DFT results

With GAM, we obtain for a neutral iodine-on-bromine antisite defect (IBr) in PdCs2I2Br4 in #139 (36-atom simulation cell) a theoretical largest spacing between adjacent energy levels near the Fermi level of 0.663 eV and a theoretical HOMO-LUMO gap of 0.663 eV. Calculations on Al2Cu3Y2 in #12 with r²SCAN+SOC yield a volume of 18.2 Å³ per atom. With r2SCAN meta-GGA, we obtain for Y substituting for Sc (next to 1 Fe, 6 Sc and 7 Zn) in Sc6FeZn5 in C2/m (1 in 12) a ΔE_sub of 0.31 eV. With r2SCAN meta-GGA, we obtain for ZnPdY in #189 a volume of 19.5 Å³ per atom. Calculations on Ga3ZnCo4(10-10) surface in #166 (3.5 Å thick) with GGA-PBEsol yield a surface energy γ of 2.14 J m⁻². With HSE06 hybrid DFT, we obtain for MnRbSe2(100) surface in #119 (3.9 Å thick) a net magnetization of 1.00 Bohr magnetons per atom. With GFN1-xTB (tight binding), we obtain for Ga4In3P7 in #160 a C44 of 28.87 GPa, a νH of 0.300 and a hardness (Vickers, empirical estimate) of 4.936 GPa. Calculations on Cr2AgS4 in C2/m with PET-OMat-S (machine-learned potential) yield a min. optical phonon freq. at Γ (imag. as negative) of 49.04 1/cm. With GGA-PBEsol, we obtain for Cs2SiH2F4 in C2/m a theoretical energy band gap of 5.55 eV. Calculations on a germanium dopant on a gallium site (GeGa) in GaSc3CN in #164 (1 of 6 replaced) with HSE06 hybrid DFT yield a ΔE_sub of -0.49 eV. Calculations on the (001) surface of TaGe in P213 (10.2 Å film) with SevenNet-l3i5 (machine-learned potential) yield a surface energy γ of 1.55 J m⁻². Calculations on a manganese dopant on a titanium site (MnTi) in orthorhombic TiLaO3 in #62 (1 of 8 replaced) with r2SCAN meta-GGA yield a lattice parameter a of 5.620 Å, a cell parameter along the b axis of 7.950 Å, a lattice parameter c of 5.590 Å, a mean dopant-site bond length (CN = 6) of 2.124 Å and a relative change in volume per atom of 1.661 %. Calculations on PtRhSr2N in #123 with r2SCAN meta-GGA yield an electronic density of states near the Fermi level (within about 0.4 eV) of 0.338 states/eV per atom. Measurements on undoped AsS (realgar, P21/c) find a band gap of 2.5 eV. With HISS, we obtain for an oxygen dopant on a sulfur site (OS) (site 1 of 2) in AsS in #19 (1 of 16 replaced) a theoretical largest spacing between adjacent energy levels near the Fermi level of 2.716 eV and a theoretical HOMO-LUMO gap of 2.716 eV. With HSE06+BSE, we obtain for AuLiH2(11-20) surface in #166 (4.7 Å thick) a binding energy E_bind of the lowest momentum-direct exciton of 1.095 eV and a lowest bright exciton energy of 1.762 eV. Calculations on TlLaI in #164 with rVV10 yield a volume of 37.8 Å³ per atom. Calculations on Au substituting for Co in SrCo2Al9 in P6/mmm (1 in 4) with HSE06 hybrid DFT yield an electronic density of states near the Fermi level (within about 0.4 eV) of 0.203 states/eV per atom. Calculations on ZnFeTi4 in #123 with r2SCAN meta-GGA yield an electronic density of states near the Fermi level (within about 0.2 eV) of 0.610 states/eV per atom. Calculations on Co3Se4 in #141 with r2SCAN meta-GGA yield an electronic density of states near the Fermi level (within about 0.4 eV) of 0.713 states/eV per atom. With r2SCAN meta-GGA, we obtain for MnFeCo2As2 in Pmc21 a net magnetization of 1.17 Bohr magnetons per atom. With r2SCAN meta-GGA, we obtain for Pd2B(001) surface in #58 (7.8 Å thick) an electronic density of states near the Fermi level (within about 0.2 eV) of 0.406 states/eV per atom. With DFT-LDA, we obtain for BiSnCuAu in #156 (remark: doubtful: it includes the strain energy of another functional's geometry) an E_f of -0.05 eV per atom. Calculations on Ni14MoV in #44 with SevenNet-l3i5 (machine-learned potential) yield a bulk modulus of 220 GPa. With SevenNet-0 (machine-learned potential), we obtain for the (10-10) surface of Fe2Mo in P63/mmc (8.0 Å film) a surface energy γ of 2.31 J m⁻². Calculations on Ti3HfSi4 in #26 with optB88-vdW yield an electronic density of states near the Fermi level (within about 0.4 eV) of 0.394 states/eV per atom. With GGA-PBEsol, we obtain for a film with its surfaces parallel to the (110) planes of PdBaTe (with a thickness of about 11 Å, orientation given in the ordered crystal's own axes) a valence band maximum below the vacuum level of 3.48 eV. Calculations on Ag3GeS4 in Pmn21 with GGA-PBEsol yield a ΘD (elastic) of 196.0 K. Calculations on Ti substituting for In in HgInAsSe in R3m (1 in 7) with r2SCAN meta-GGA (remark: doubtful: the run may have ended in a false, metastable or unconverged electronic or spin state) yield a ΔE_sub of -0.06 eV. Calculations on Ru3Ta2La(110) surface in #123 (4.4 Å thick) with HSE06 hybrid DFT (remark: doubtful) yield an electronic density of states near the Fermi level (within about 0.2 eV) of 0.590 states/eV per atom. Calculations on a zinc dopant on an aluminum site (ZnAl) in AlMo in #227 (1 of 16 replaced) with r²SCAN+SOC yield an electronic density of states near the Fermi level (within about 0.4 eV) of 0.370 states/eV per atom. With r2SCAN meta-GGA, we obtain for Ge substituting for As in Sc4Sb2AsTe in P2/m (1 in 4) a ΔE_sub of 1.22 eV. Calculations on TiCsSeS2 in #2 with r2SCAN meta-GGA yield an E_f of -1.45 eV per atom.